Calculated properties

* Ir7Rh (Fm-3m): r2SCAN+SOC density of states within about 0.4 eV of the Fermi level 0.978 states/eV per atom
* Al2AsSb (Cm), neutral Al vacancy (next to 2 Al, 4 As and 2 Sb), 32-atom cell: GGA-PBEsol density of states within about 0.4 eV of the Fermi level 0.373 states/eV per atom
* rocksalt AsIn (110) surface (Fm-3m, #225), 12.0 Å film: r2SCAN+SOC work function 4.80 eV; vs experiment: AsIn (F-43m): work function = 4.9 eV (single crystal, (110) face, n-type)
* AgNa2O4P (I-42m, #121): HLE17 computed band gap 3.42 eV
* Ti4CuAg5 (Amm2): HISS density of states within about 0.4 eV of the Fermi level 0.390 states/eV per atom, spin polarisation near the Fermi level -2.28 %, largest spin moment on one atom 1.293 μB
* Cs2Pb2STe2 (C2/m, #12): HSE06 computed widest gap near the Fermi level 1.338 eV, computed gap between filled and empty levels 1.338 eV
* half-Heusler ZrPdGe (F-43m), (110) surface, 10.8 Å film: mTASK ionization energy 3.34 eV
* BaNiO3 (P63mc), As substituting for Ni, 1 in 6: SCAN+rVV10 (remark: doubtful: it includes the strain energy of another functional's geometry) substitution energy -1.02 eV
* F3MoNa3O3 (R3, #146), neutral F vacancy (V_F), 30-atom cell: r2SCAN+rVV10 net spin moment of the cell 1 μB
* CaLa5 intermetallic (P4/mmm, #123): MACE-MPA-0 (machine-learned potential) bulk modulus 25 GPa
* scandium platinum arsenide (Sc2Pt8As) (P4/mmm, #123), neutral Pt vacancy (V_Pt) (site 3 of 3), 33-atom cell: rev-vdW-DF2 density of states within about 0.4 eV of the Fermi level 0.432 states/eV per atom
* CdInPSe (R3m), (11-20) surface, 10.5 Å film: HSE06 electron affinity 4.01 eV
* TiNiCu2 intermetallic, (010) film, about 8 Å thick (on the ordered crystal's own axes), with Pt for the outermost Cu: HSE06 (remark: doubtful: the cells may differ in a second way, such as a distortion that only some of them made, so their differences needn't come from the stated change) density of states within about 0.2 eV of the Fermi level 0.473 states/eV per atom
* strontium magnesium nitride (Sr3MgN) (R-3m, #166), P on the N site (P_N), 1 in 7: SevenNet-l3i5 (machine-learned potential) substitution energy -1.21 eV
* zinc indium selenide (Zn3In2Se6) (R3, #146), Sb on the Se site (Sb_Se) (site 1 of 4), 1 in 18: LAK computed widest gap near the Fermi level 1.268 eV, computed gap between filled and empty levels 0.000 eV
* sodium lithium lead antimonide (Na2Li2PbSb2) (R-3m, #166): HISS+SOC computed smallest direct gap 1.079 eV, hole mass (harmonic mean over directions) 0.463 m_e
* Ti4CoCu3 (P4mm), Cd substituting for Cu (next to 2 Co, 6 Cu and 6 Ti), 1 in 12: r²SCAN substitution energy 0.57 eV
* vanadium niobium oxide (VNbO4) (C2/m, #12), (001) surface plane, 18.7 Å film: GAM net magnetic moment 0.33 μB/atom
* titanium nickel silicide (TiNi2Si2) (I4/mmm, #139), neutral Ni vacancy (V_Ni), 25-atom cell, from the pure elements: SevenNet-l3i5 (machine-learned potential) formation energy 0.84 eV
* magnesium gallium sulfide (Mg2Ga2S5) (P-3m1, #164), sheet, 2 layers: r2SCAN+rVV10 computed smallest direct gap 1.871 eV
* SeTe2Zn3 (010) surface (Cc, #9), 6.3 Å film: r2SCAN+D4 ionization energy 5.45 eV
* calcium bismuth fluoride (Ca2BiF) (P21/c, #14), (100) surface plane, 8.8 Å film: SevenNet-l3i5 (machine-learned potential) surface energy 0.37 J/m2
* yttrium tantalum nitride (YTa3N6) (P21/m, #11), P on the N site (P_N) (site 1 of 6), 8.33% P: r²SCAN computed gap between filled and empty levels 0.000 eV
* CsICl6 (R-3m): LDA formation energy -0.89 eV/atom
* CdSnAsSb (Cc): r²SCAN formation energy -0.13 eV/atom
* zirconium platinum gallium antimonide (Zr2Pt2GaSb) (I-42d, #122): GGA-PBEsol volume 20.3 Å³/atom
* KNi2Sb2P2 (Immm): revTPSS density of states within about 0.4 eV of the Fermi level 0.434 states/eV per atom
* Hf2MoRu (P4/mmm), (110) surface, 11.4 Å film: LDA density of states within about 0.2 eV of the Fermi level 1.136 states/eV per atom
* Au4Sn2Bi3 intermetallic (C2/m, #12): optB88-vdW density of states within about 0.2 eV of the Fermi level 0.482 states/eV per atom
* Fe2Ni9Zn (P4/mmm), neutral Ni vacancy (site 1 of 4), 48-atom cell: GGA-PBEsol mean outward shift of the defect site's first shell of neighbours -0.018 Å, largest shift of a host atom 0.075 Å
* Ba3YSb3 (C2/c), neutral Y vacancy, 28-atom cell, from the pure elements: SCAN+rVV10 (remark: doubtful: it includes the strain energy of another functional's geometry) formation energy 4.41 eV
* PtN2, (001) film, about 12 Å thick, with Sb for the outermost N: TM electron affinity 3.84 eV